Formula & System & Theory & Remark & Result \\
\hline
6-atom Ag nucleus on an Ir(111) substrate & lowest-energy 3D or upright configuration & r²SCAN+rVV10 & - & minimum Ag–Ag distance within the cluster 2.68 angstrom; shortest distance to a surface Ir atom 2.69 angstrom; Bader net charge on the supported cluster (positive = electron-deficient) 0.58 e; sum of the Hirshfeld spin moments of the cluster atoms 0.0 Bohr magnetons; binding energy of the cluster to the surface, relative to the free cluster in the same frozen geometry (positive if bound) 9.28 eV \\
a 5-atom Ag cluster on TiN(111), with a full layer of NH in the places of the next N & lowest heaped or upright form & r²SCAN+rVV10 & an idealized termination & minimum Ag–Ag distance within the cluster 2.60 angstrom; shortest distance to a surface H atom 2.31 angstrom; Bader net charge on the supported cluster (positive = electron-deficient) 0.44 e; sum of the Hirshfeld spin moments of the cluster atoms 0.0 Bohr magnetons; binding energy of the cluster to the surface, relative to the free cluster in the same frozen geometry (positive if bound) 2.21 eV \\
Ag_4 cluster on the clean TiC(100) surface & lowest-energy 3D or upright configuration & r²SCAN+rVV10 & - & minimum Ag–Ag distance within the cluster 2.71 angstrom; shortest distance to a surface C atom 2.15 angstrom; Bader net charge on the supported cluster (positive = electron-deficient) 0.30 e; sum of the Hirshfeld spin moments of the cluster atoms 0.0 Bohr magnetons; binding energy of the cluster to the surface, relative to the free cluster in the same frozen geometry (positive if bound) 5.23 eV \\
Ag_3 supported on CH$_3$-passivated Si(111), every top-layer Si atom capped by a single CH$_3$ & lowest-energy 3D or upright configuration & r²SCAN+rVV10 & - & minimum Ag–Ag distance within the cluster 2.58 angstrom; shortest distance to a surface H atom 2.23 angstrom; Bader net charge on the supported cluster (positive = electron-deficient) -0.02 e; sum of the Hirshfeld spin moments of the cluster atoms 0.9 Bohr magnetons; binding energy of the cluster to the surface, relative to the free cluster in the same frozen geometry (positive if bound) 0.65 eV \\
silver cluster (n = 4) on a monolayer WS$_2$ support & lowest-energy 3D or upright configuration & r²SCAN+rVV10 & - & minimum Ag–Ag distance within the cluster 2.61 angstrom; shortest distance to a surface S atom 2.50 angstrom; Bader net charge on the supported cluster (positive = electron-deficient) 0.36 e; sum of the Hirshfeld spin moments of the cluster atoms 0.0 Bohr magnetons; binding energy of the cluster to the surface, relative to the free cluster in the same frozen geometry (positive if bound) 1.77 eV \\
2-atom Ag nanocluster on a single-layer 1T-HfS$_2$ nanosheet & energetically preferred flat adsorption geometry & r²SCAN+rVV10 & - & minimum Ag–Ag distance within the cluster 2.68 angstrom; shortest distance to a surface S atom 2.54 angstrom; Bader net charge on the supported cluster (positive = electron-deficient) 0.61 e; sum of the Hirshfeld spin moments of the cluster atoms 0.7 Bohr magnetons; binding energy of the cluster to the surface, relative to the free cluster in the same frozen geometry (positive if bound) 1.22 eV \\
Ag(111)-supported Ag2 cluster & energetically preferred flat adsorption geometry & r²SCAN+rVV10 & - & minimum Ag–Ag distance within the cluster 2.77 angstrom; shortest distance to a surface Ag atom 2.73 angstrom; Bader net charge on the supported cluster (positive = electron-deficient) 0.01 e; sum of the Hirshfeld spin moments of the cluster atoms 0.0 Bohr magnetons; binding energy of the cluster to the surface, relative to the free cluster in the same frozen geometry (positive if bound) 3.32 eV \\
2-atom Ag cluster on clean Ge(100), p(2×2) asymmetric-dimer reconstruction & energetically preferred flat adsorption geometry & r²SCAN+rVV10 & - & minimum Ag–Ag distance within the cluster 2.74 angstrom; shortest distance to a surface Ge atom 2.57 angstrom; Bader net charge on the supported cluster (positive = electron-deficient) 0.15 e; sum of the Hirshfeld spin moments of the cluster atoms 0.0 Bohr magnetons; binding energy of the cluster to the surface, relative to the free cluster in the same frozen geometry (positive if bound) 3.44 eV \\
5-atom Ag cluster on bare β-Mo$_2$N(001) & energetically preferred flat adsorption geometry & DFT-PBEsol & - & minimum Ag–Ag distance within the cluster 2.83 angstrom; shortest distance to a surface N atom 2.40 angstrom; Bader net charge on the supported cluster (positive = electron-deficient) -1.15 e; sum of the Hirshfeld spin moments of the cluster atoms 0.0 Bohr magnetons; binding energy of the cluster to the surface, relative to the free cluster in the same frozen geometry (positive if bound) 10.09 eV \\
a 3-atom Ag cluster on monolayer h-BN & lowest heaped or upright form & r²SCAN+rVV10 & - & minimum Ag–Ag distance within the cluster 2.56 angstrom; shortest distance to a surface N atom 2.39 angstrom; Bader net charge on the supported cluster (positive = electron-deficient) -0.03 e; sum of the Hirshfeld spin moments of the cluster atoms 0.9 Bohr magnetons; binding energy of the cluster to the surface, relative to the free cluster in the same frozen geometry (positive if bound) 0.80 eV \\
Ag_4 cluster on the clean TaC(100) surface & lowest-energy 3D or upright configuration & r²SCAN+rVV10 & - & minimum Ag–Ag distance within the cluster 2.67 angstrom; shortest distance to a surface C atom 2.19 angstrom; Bader net charge on the supported cluster (positive = electron-deficient) -0.21 e; sum of the Hirshfeld spin moments of the cluster atoms 0.0 Bohr magnetons; binding energy of the cluster to the surface, relative to the free cluster in the same frozen geometry (positive if bound) 4.63 eV \\
Ag_5 cluster on the clean InP(110) surface & energetically preferred flat adsorption geometry & r²SCAN+rVV10 & may include a change of the surface itself; the flat form isn't level & minimum Ag–Ag distance within the cluster 2.68 angstrom; shortest distance to a surface P atom 2.41 angstrom; Bader net charge on the supported cluster (positive = electron-deficient) 0.22 e; sum of the Hirshfeld spin moments of the cluster atoms 0.0 Bohr magnetons; binding energy of the cluster to the surface, relative to the free cluster in the same frozen geometry (positive if bound) 5.38 eV \\
a 6-atom Ag cluster on Al(111) & lowest flat-lying form & r²SCAN+rVV10 & - & minimum Ag–Ag distance within the cluster 2.80 angstrom; shortest distance to a surface Al atom 2.63 angstrom; sum of the Hirshfeld spin moments of the cluster atoms 0.0 Bohr magnetons; binding energy of the cluster to the surface, relative to the free cluster in the same frozen geometry (positive if bound) 7.66 eV \\
6-atom Ag cluster on the hydroxylated α-Al$_2$O$_3$(0001) surface (bridging OH density 15.3 nm⁻²) & energetically preferred flat adsorption geometry & r²SCAN+rVV10 & the flat form isn't level & minimum Ag–Ag distance within the cluster 2.67 angstrom; shortest distance to a surface O atom 2.32 angstrom; Bader net charge on the supported cluster (positive = electron-deficient) 0.05 e; sum of the Hirshfeld spin moments of the cluster atoms 0.0 Bohr magnetons; binding energy of the cluster to the surface, relative to the free cluster in the same frozen geometry (positive if bound) 2.10 eV \\
4-atom Ag nucleus on a W(110) substrate & energetically preferred flat adsorption geometry & r²SCAN+rVV10 & - & minimum Ag–Ag distance within the cluster 2.89 angstrom; shortest distance to a surface W atom 2.70 angstrom; Bader net charge on the supported cluster (positive = electron-deficient) -0.76 e; sum of the Hirshfeld spin moments of the cluster atoms 0.0 Bohr magnetons; binding energy of the cluster to the surface, relative to the free cluster in the same frozen geometry (positive if bound) 8.63 eV \\
4-atom Ag cluster on a θ-TaN(0001) slab whose next N plane is replaced entirely by NH & energetically preferred flat adsorption geometry & DFT-PBEsol & an idealized termination & minimum Ag–Ag distance within the cluster 2.62 angstrom; shortest distance to a surface H atom 2.52 angstrom; Bader net charge on the supported cluster (positive = electron-deficient) -0.11 e; sum of the Hirshfeld spin moments of the cluster atoms 0.0 Bohr magnetons; binding energy of the cluster to the surface, relative to the free cluster in the same frozen geometry (positive if bound) 0.68 eV \\
Ag_5 cluster on the clean GaN(10$\bar{1}$0) surface & energetically preferred flat adsorption geometry & r²SCAN+rVV10 & - & minimum Ag–Ag distance within the cluster 2.68 angstrom; shortest distance to a surface N atom 2.24 angstrom; Bader net charge on the supported cluster (positive = electron-deficient) 0.40 e; sum of the Hirshfeld spin moments of the cluster atoms 0.4 Bohr magnetons; binding energy of the cluster to the surface, relative to the free cluster in the same frozen geometry (positive if bound) 5.38 eV \\
3-atom silver cluster on oxygen-covered Ru(0001) (1/4 monolayer, hcp hollows, 2×2) & lowest-energy 3D or upright configuration & r²SCAN+rVV10 & the slab's magnetism may be an artefact & minimum Ag–Ag distance within the cluster 2.65 angstrom; shortest distance to a surface Ru atom 2.74 angstrom; Bader net charge on the supported cluster (positive = electron-deficient) 0.25 e; sum of the Hirshfeld spin moments of the cluster atoms 0.0 Bohr magnetons; binding energy of the cluster to the surface, relative to the free cluster in the same frozen geometry (positive if bound) 4.54 eV \\
adsorbed Ag cluster of size n = 3 on an isolated MoS$_2$ monolayer with a 1/16 fraction of S vacancies in its top S plane & lowest-energy 3D or upright configuration & r²SCAN+rVV10 & - & minimum Ag–Ag distance within the cluster 2.60 angstrom; shortest distance to a surface S atom 2.49 angstrom; Bader net charge on the supported cluster (positive = electron-deficient) 0.27 e; sum of the Hirshfeld spin moments of the cluster atoms 0.1 Bohr magnetons; binding energy of the cluster to the surface, relative to the free cluster in the same frozen geometry (positive if bound) 3.70 eV \\
Ag_6 cluster on the clean GaAs(110) surface & lowest-energy 3D or upright configuration & r²SCAN+rVV10 & - & minimum Ag–Ag distance within the cluster 2.66 angstrom; shortest distance to a surface As atom 2.53 angstrom; Bader net charge on the supported cluster (positive = electron-deficient) 0.15 e; sum of the Hirshfeld spin moments of the cluster atoms 0.0 Bohr magnetons; binding energy of the cluster to the surface, relative to the free cluster in the same frozen geometry (positive if bound) 5.01 eV \\
5-atom Ag cluster supported on α-cristobalite SiO$_2$(101) with a single-silanol density of 4.9 nm⁻² & energetically preferred flat adsorption geometry & r²SCAN+rVV10 & the flat form isn't level & minimum Ag–Ag distance within the cluster 2.66 angstrom; shortest distance to a surface H atom 2.33 angstrom; Bader net charge on the supported cluster (positive = electron-deficient) 0.15 e; sum of the Hirshfeld spin moments of the cluster atoms 0.8 Bohr magnetons; binding energy of the cluster to the surface, relative to the free cluster in the same frozen geometry (positive if bound) 1.41 eV \\